crystal, system, functional, remark, QTAIM charge on Cl [e], rough estimate of the partial volume of chlorine [Å³], maximum host-atom displacement (Al atom) [angstrom]
one additional Cl atom incorporated in an amorphous Ti37Al27C36 matrix, "in one cell, at the highest saddle of the easiest endless path, with nearby atoms Al 2.22, Al 2.26, Ti 2.35, Al 2.54 Å away", r2SCAN meta-GGA, a learned potential made the glass, -1.26, 16.0, 0.79